With PBEsol on r²SCAN geometries, we obtain for interstitial zinc diffusion in Nb2N [P-31m] (remark: not checked against measurements) an in-plane migration barrier, (001) plane of 1.36 eV, a barrier to long-range 3D migration of 3.00 eV, a formation energy of the highest transition state for Zn migration, referenced to bulk Zn of 6.06 eV, a relative energy of the true interstitial configuration, referenced to the most stable configuration with the atom on a host site of 0.14 eV and a migration barrier for purely interstitial diffusion, without occupying a host lattice site of 1.22 eV.
With TASK, we obtain for a near-interface V_O–F defect in the m-HfO2(001)/a-SiO2 stack (0.5 Å from interface 2, on the monoclinic HfO2 side) (remark: one site in one model; a metastable level in HSE06; the same calculation in HSE06 missed its lab check) a (+1/0) charge transition level above the VBM of monoclinic HfO2 of 3.72 eV.